Simulation summary

| Formula | Case | Functional | Remark | Result |
|---|---|---|---|---|
| nitrogen on the oxygen site near the interface of a-Al2O3 on a-InGa3Zn2O8 | d = 6.3 Å from interface 1 into a-InGa3Zn2O8, first shell 1 Ga / 2 In / 1 Zn | HSE06 hybrid DFT | one site in one model; a metastable level; the glass itself may hold the carrier; includes a wider rearrangement of the stack; a lower state of another sort isn't counted; not converged with the cell's size; an unsure charge correction; this method missed its lab check; includes rebonding | ε_vert(+3→+4) − E_VBM(a-InGa3Zn2O8) 0.55 eV; Franck-Condon relaxation energy in charge state +4 after the vertical transition from +3 1.60 eV; mass-weighted displacement ΔQ between charge states +4 and +3 21.0 amu^½ Å |
| interstitial oxygen near the interface between amorphous HfO2 and the underlying amorphous InGa3Zn2O8 | a-HfO2, 2.5 Å from interface 1, neighbours 2 Hf + 1 O at q = +2, 3 Hf + 1 Zn at q = -2 | HSE06 hybrid DFT | one site in one model; a metastable level; includes a wider rearrangement of the stack; the defect moves or rebonds away from this site; this method missed its lab check; includes rebonding | ε_vert(-1→-2) − E_VBM(a-InGa3Zn2O8) 3.93 eV; Franck-Condon relaxation energy in charge state -2 after the vertical transition from -1 1.90 eV; mass-weighted displacement ΔQ between charge states -1 and -2 14.6 amu^½ Å |